With rev-vdW-DF2, we obtain for PF adsorbed on Al/Ru-terminated RuAl(110) a closest P(ads)–Ru(surf) contact of 2.22 Å, a closest P(ads)–Al(surf) contact of 2.74 Å and a F–P bond length in the adsorbate of 1.64 Å.